First-principles data

r2SCAN+rVV10 run on bare hexagonal-structure La₂O₃(0001) slab, band of the rock of CH3 bonded to N (the 2nd highest in wavenumber of 4 such; 2 modes per cell) at the reacting site after the step SiMe3(NMe2) → SiMe3* + NMe2*, supercell cross-section 1.2 nm² (remark: such values missed their lab check in r2SCAN+rVV10; the product may have lower forms) finished: minimum harmonic wavenumber among the band's modes = 1121 cm-1, highest harmonic frequency in the band = 1135 cm-1
r2SCAN+rVV10 run on α-cristobalite SiO2(101) with 4.9 single silanols per nm², band of the antisymmetric C-H stretch of CH3 bonded to N (the 2nd highest in wavenumber of 3 such; 3 modes per cell) at the reacting site after the step Hf-O-H* + SiH(NMe2)3 → Hf-O-SiH(NMe2)2* + HNMe2 (earlier: HfCl4 binds at O-H and loses Cl as HCl, then H2O replaces the grafted group's Cl with OH, releasing HCl (three times)), 1.6 nm² cell (remark: such values missed their lab check in r2SCAN+rVV10; the product may have lower forms) finished: minimum harmonic wavenumber among the band's modes = 3046 cm-1, highest harmonic frequency in the band = 3070 cm-1
r2SCAN+rVV10 run on amorphous HfO₂ with 6.7 OH/nm², band of the antisymmetric Hf-O stretch of OH bonded to two Hf (mixed with the Hf-O stretch of O bonded to two Hf; the lower in wavenumber of 2 such; 2 modes per cell) at the reacting site after the step O-HfCl3* + H2O → O-HfCl2(OH)* + HCl (earlier: HfCl4 binds at O-H and loses Cl as HCl), supercell cross-section 1.2 nm² (remark: such values missed their lab check in r2SCAN+rVV10; one small patch, and a learned potential made the glass; the product may have lower forms; less sure, as it couples to atoms that were held) finished: minimum harmonic wavenumber among the band's modes = 417 cm-1, highest harmonic frequency in the band = 444 cm-1
r2SCAN+rVV10 run on β-Si3N4(0001) with 6.0 NH2 and 6.0 NH per nm², band of the scissor of NH2 bonded to Hf (2 modes per cell) at the reacting site after the step N-Hf(NH2)(NMe2)2* + NH3 → N-Hf(NH2)2(NMe2)* + HNMe2 (earlier: Hf(NMe2)4 binds at N-H and loses NMe2 as HNMe2, then NH3 replaces the grafted group's NMe2 with NH2, releasing HNMe2), 1.5 nm² cell (remark: such values missed their lab check in r2SCAN+rVV10; the product may have lower forms) finished: minimum harmonic wavenumber among the band's modes = 1527 cm-1, highest harmonic frequency in the band = 1548 cm-1
r2SCAN+rVV10 run on Ge(100)-(2×1), with one H on each dimer atom, band of the bend of GeH bonded to three Ge (2 modes per cell) at the reacting site before the step Ge-H* + Hf(NEtMe)4 → Ge-NEtMe* + HfH(NEtMe)3, 1.3 nm² cell finished: minimum harmonic wavenumber among the band's modes = 552 cm-1, highest harmonic frequency in the band = 557 cm-1
r2SCAN+rVV10 run on H-saturated Si(100)-2×1 (two H per dimer, one on each Si), band of the scissor of CH2 bonded to C and N (mixed with the antisymmetric deformation of CH3 bonded to C; 3 modes per cell) at the reacting site after the step Si-H* + Hf(NEt2)4 → Si-Hf(NEt2)3* + HNEt2, supercell cross-section 1.2 nm² (remark: the product may have lower forms) finished: minimum harmonic wavenumber among the band's modes = 1486 cm-1, highest harmonic frequency in the band = 1503 cm-1
r2SCAN+rVV10 run on uncovered AlN(10-10), band of the umbrella of CH3 bonded to N (mixed with the antisymmetric deformation of CH3 bonded to N; 7 modes per cell) at the reacting site after the step Hf(NMe2)4 → Hf(NMe2)3* + NMe2*, supercell cross-section 0.9 nm² (remark: the product may have lower forms) finished: minimum harmonic wavenumber among the band's modes = 1385 cm-1, highest harmonic frequency in the band = 1455 cm-1